DFT results

| compound | symmetry | case | method | cleavage energy [J/m²] |
|---|---|---|---|---|
| MoSSe | Pnma | sheet, 2 layers | r²SCAN+D3(BJ) | 0.45 |